First-principles data

| Crystal | Space group | Method | RPA energy relative to competing phases [meV atom⁻¹] |
|---|---|---|---|
| SrCu2O2 | #141 | the RPA on the rivals' mixture (on r2SCAN's orbitals) | -50 |
| ordered Hf0.5Ti0.5N | #12 | the RPA on the rivals' mixture (on r2SCAN's orbitals) | 13 |
| Cu8Ge | #139 | the RPA on the rivals' mixture (on r2SCAN's orbitals) | -9 |